Within PBEsol (partly with r²SCAN force constants) + T-matrix, Sb(Si) in 3C-SiC (charge state +1) (remark: not checked against measurements; the defect's scattering is probably a little low; a weak resonance can come from the cell's size; from a small supercell, whose images affect the defect strongly) is found to have a resonant frequency of phonon–defect scattering of 4.6 THz.
Zn(i) in cubic diamond (C) (charge state +2) was studied in PBEsol (partly with r²SCAN force constants) + T-matrix (remark: not checked against measurements; from a small supercell, whose images affect the defect strongly), where its resonant frequency of phonon–defect scattering equals 4.3 THz.
Within HSE06 (partly with r²SCAN force constants) + T-matrix, Y(Ga) in zinc-blende GaAs [F-43m, cubic] (neutral charge state) (remark: not checked against measurements; from a small supercell, whose images affect the defect strongly) is found to have a resonant frequency of phonon–defect scattering of 1.5 THz.
O(i) in β-Si3N4 [P63/m, hexagonal] (neutral charge state) was studied in HSE06 (partly with r²SCAN force constants) + T-matrix (remark: not checked against measurements; this method makes the pure crystal's conductivity far too high), where its resonant frequency of phonon–defect scattering equals 5.4 THz.
Ca on Al's site in wurtzite AlN [P63mc] (charge -1) was studied in r²SCAN + T-matrix (remark: not checked against measurements; the defect's scattering is probably a little low; a weak resonance can come from the cell's size), where its resonant frequency of phonon–defect scattering equals 4.6 THz.
Er(Si) in diamond cubic Si (relaxed off-site Er configuration, -1 charge state) was studied in PBEsol (partly with r²SCAN force constants) + T-matrix (remark: not checked against measurements; from a small supercell, whose images affect the defect strongly; rough, as it relaxed to another structure than r2SCAN's; that move may be an artifact of one k-point; rough, as its distortion may be an artifact of one k-point), where its resonant frequency of phonon–defect scattering equals 1.1 THz.
Ge(B) in BN [F-43m, cubic] (charge state +1) was studied in r²SCAN + T-matrix (remark: not checked against measurements; the defect's scattering is probably a little low; a weak resonance can come from the cell's size), where its resonant frequency of phonon–defect scattering equals 7.7 THz.